Computed values

With DFT-r2SCAN, we obtain for Zr4ScN (space group C2/c) a net magnetization of 0.00 μ_B/atom.